- 4H-SiC (space group P63mc), Re on Si's site, on the 2b site with 4 C neighbours at a mean 1.89 Å: HSE nearest-neighbour distance dNN of Re (neighbour: C), charge +2 1.92 Å, Δr(Re) from the lattice site, q = +2 0.01 Å, nearest-neighbour distance dNN of Re (neighbour: C), charge 0 1.97 Å, Δr(Re) from the lattice site, q = 0 0.05 Å, nearest-neighbour distance dNN of Re (neighbour: C), charge -1 2.00 Å, Δr(Re) from the lattice site, q = -1 0.08 Å